Simulation summary

Calculations on Br at the S position (site 4 of 7) in Hf<sub>3</sub>S<sub>7</sub>SeTa [No. 156] (1-in-28 replacement) with r2SCAN+D3(BJ) yield a lattice parameter a of 3.602 angstrom, a c of 23.74 angstrom, a doped-site bond distance d<sub>avg</sub>, averaged over the 3 nearest neighbours of 2.840 angstrom and a per-atom volume change ΔV/V<sub>0</sub> of 1.496 %.

Calculations on Na at the Mg position in zincblende magnesium telluride (1-in-16 replacement) with r2SCAN yield a lattice parameter a of 6.493 angstrom, a doped-site bond distance d<sub>avg</sub>, averaged over the 4 nearest neighbours of 3.000 angstrom and a per-atom volume change ΔV/V<sub>0</sub> of 1.304 %.

With r2SCAN, we obtain for Co<sub>5</sub>Cu<sub>7</sub> [No. 65] a lattice parameter a of 5.048 angstrom, a lattice parameter b of 15.09 angstrom, a c of 3.553 angstrom, a calculated density of 9.076 g/cm^3, an average distance from each atom to its closest neighbor of 2.484 angstrom and an average distance from Co to its 12 nearest neighbors of 2.517 angstrom.

With r2SCAN, we obtain for AgRh<sub>2</sub>Zr<sub>2</sub> [No. 127] a lattice parameter a of 7.532 angstrom, a c of 3.198 angstrom, a calculated density of 9.081 g/cm^3, an average distance from each atom to its closest neighbor of 2.724 angstrom and a smallest interatomic separation of 2.673 angstrom.

With PBEsol, we obtain for a (010) thin film of ordered Ga<sub>0.5</sub>Al<sub>0.5</sub>N (~8 Å thick) a lattice parameter a of 2.927 angstrom, a lattice parameter b of 5.861 angstrom, an average distance from each atom to its closest neighbor of 2.036 angstrom and a thickness between the outermost atoms of 6.283 angstrom.

With r2SCAN, we obtain for Al at a substitutional site in alpha-tin (with 3.12% aluminum) a lattice parameter a of 6.541 angstrom, a doped-site bond distance d<sub>avg</sub>, averaged over the 4 nearest neighbours of 2.696 angstrom and a per-atom volume change ΔV/V<sub>0</sub> of -1.144 %.

With r2SCAN, we obtain for Cs at the Ba position in Ba<sub>2</sub>O<sub>6</sub>RuTi [No. 65] (1-in-6 replacement) a lattice parameter a of 5.670 angstrom, a lattice parameter b of 5.674 angstrom, a c of 8.007 angstrom, a doped-site bond distance d<sub>avg</sub>, averaged over the 12 nearest neighbours of 2.896 angstrom and a per-atom volume change ΔV/V<sub>0</sub> of 0.564 %.

Calculations on Ta at the vanadium position in Hf<sub>2</sub>InV [No. 123] (1-in-8 replacement) with r2SCAN yield a lattice parameter a of 3.407 angstrom, a c of 6.835 angstrom, a doped-site bond distance d<sub>avg</sub>, averaged over the 8 nearest neighbours of 2.897 angstrom and a per-atom volume change ΔV/V<sub>0</sub> of 0.809 %.